DFT results

Crystal & Symmetry & Case & Theory & Longitudinal speed of sound in a polycrystal [km/s] & Transverse speed of sound in a polycrystal [km/s] & Elastic Debye temperature [K] & observed \\
\hline
SnGe & F-43m & +3% biaxial strain in the (001) plane & PBEsol & 3.954 & 2.329 & 249.1 & - \\
zinc-blende GaAs & - & - & PBEsol & 4.889 & 2.848 & 332.3 & longitudinal speed of sound = 5.24 km/s, transverse speed of sound = 3.35 km/s (300 K), Debye temperature = 344 K (0 K) \\